First-principles data

When perovskite BaTiO3 with 1 Sc for Ti and 1 interstitial H in 8 formula units (lowest arrangement found, stress-free, space group P1, pseudocubic axes a ≤ b ≤ c) is calculated with DFT-LDA (remark: not checked against measurements; includes local shifts around the defects), the average Ti polar off-centering along a is 0.003 Å, the mean Ti polar displacement ⟨ub⟩ is 0.025 Å and the mean Ti polar displacement along the c axis is 0.118 Å. When (Y, Sb) co-doped rutile TiO2 with 1 Y and 1 Sb on Ti sites in 16 formula units (lowest in energy of the arrangements tried, relaxed to σij = 0, Cm space group, indexed on the ideal rutile cell with a ≤ b) is calculated with DFT-LDA (remark: not checked against measurements; the rutile cell can't hold a distortion that may lower it; functionals disagree on how polar it is; undoped rutile TiO2 comes out much too soft; includes local shifts around the defects), the average Ti polar off-centering along a is 0.005 Å, the mean Ti polar displacement ⟨ub⟩ is 0.005 Å and the mean Ti polar displacement along the c axis is 0.022 Å. When (Ga, Sb) co-doped rutile TiO2 with 1 Ga and 1 Sb on Ti sites in 16 formula units (lowest-energy supercell configuration found, free of stress, orthorhombic Fmm2, axes of the undistorted rutile cell, a ≤ b) is calculated with DFT (PBEsol) (remark: not checked against measurements; its symmetry isn't settled; undoped rutile TiO2 comes out much too soft; includes local shifts around the defects), the average Ti polar off-centering along a is 0.000 Å, the mean Ti polar displacement ⟨ub⟩ is 0.000 Å and the mean Ti polar displacement along the c axis is 0.014 Å. We ran DFT (PBEsol) on rutile TiO2–SnO2 with (101) superlattice ordering (monoclinic Pc, 1:3 cation planes per period, zero-stress geometry, ideal rutile frame) (remark: not checked against measurements; undoped rutile TiO2 comes out much too soft) and found that its average Ti polar off-centering along a is 0.147 Å, its mean Ti polar displacement ⟨ub⟩ is 0.000 Å, its mean Ti polar displacement along the c axis is 0.067 Å and its formal-charge ionic polarization is 7.5 μC cm⁻². We ran r²SCAN+rVV10 on perovskite-phase BaTiO3 with La occupying 4 of the Ba sites and Al occupying 4 of the Ti sites in 8 formula units (one SQS realization, cell and ions fully relaxed at 0 GPa, Cc, axes apc ≤ bpc ≤ cpc) (remark: not checked against measurements; includes local shifts around the defects) and found that its average Ti polar off-centering along a is 0.003 Å, its mean Ti polar displacement ⟨ub⟩ is 0.003 Å, its mean Ti polar displacement along the c axis is 0.006 Å and its formal-charge ionic polarization is 1.5 μC cm⁻². We ran DFT-LDA on perovskite PbTiO3 ((111) film at -2% biaxial strain, space group Cm, pseudocubic axes a ≤ b ≤ c) (remark: not checked against measurements; functionals give different space groups; one mode may be slightly unstable) and found that its average Ti polar off-centering along a is 0.111 Å, its mean Ti polar displacement ⟨ub⟩ is 0.111 Å and its mean Ti polar displacement along the c axis is 0.133 Å. When perovskite-phase BaTiO3 with Y occupying 2 of the Ba sites and Al occupying 2 of the Ti sites in 8 formula units (one quasirandom supercell, relaxed to zero stress, Cm, pseudocubic axes chosen so that a ≤ b ≤ c) is calculated with DFT (PBEsol) (remark: not checked against measurements; its symmetry isn't settled; includes local shifts around the defects), the average Ti polar off-centering along a is 0.014 Å, the mean Ti polar displacement ⟨ub⟩ is 0.014 Å and the mean Ti polar displacement along the c axis is 0.147 Å. When rutile TiO2 with 1 Mg for Ti and 1 W for Ti in 16 formula units (lowest arrangement found, stress-free, space group Fmm2, the ideal rutile cell's axes a ≤ b) is calculated with DFT (PBEsol) (remark: not checked against measurements; functionals disagree on how polar it is; undoped rutile TiO2 comes out much too soft; includes local shifts around the defects), the average Ti polar off-centering along a is 0.000 Å, the mean Ti polar displacement ⟨ub⟩ is 0.000 Å and the mean Ti polar displacement along the c axis is 0.015 Å.